Simulation summary

Crystal & Space group & System & Theory & Density of electronic states g(E) within roughly 0.2 eV on either side of the Fermi level [states/eV per atom] \\
\hline
NaZnSb & P4/nmm & (100) surface, 11.0 Å film & PBEsol & 0.078 \\